Simulation summary

B3 ZnO, +1.5% uniaxial strain along [001] / HSE12s / calculated energy band gap: 2.79 eV; vs lab value: unstrained ZnO (zinc blende, F-43m): band gap = 3.27 eV
ZnAlPO (Pca21, #29) / SevenNet-l3i5 (machine-learned potential) / bulk modulus: 82 GPa
Fe2Ni3Au (P4/mmm, #123) / LDA / magnetic moment: 1.16 Bohr magnetons per atom
MgZnGeSe4 (I-4, #82) / r2SCAN+D3(BJ)-ATM (remark: doubtful) / effective mass of electrons: 0.79 m0
In3PSb2 (P3m1) / PET-OMat-S+D3(BJ) (machine-learned potential) / bulk modulus: 44 GPa
Mg2CdZn3S6 (P3m1, #156) / r2SCAN / hole eff. mass (directional harmonic avg.): 0.674 m0
Mg3Cu4Al (P4/mmm) / PBEsol / formation energy: -0.11 eV per atom
BaZnTe2O7 (Ama2, #40), at 7.5 GPa / DD-r2SCANH / calculated energy band gap: 4.53 eV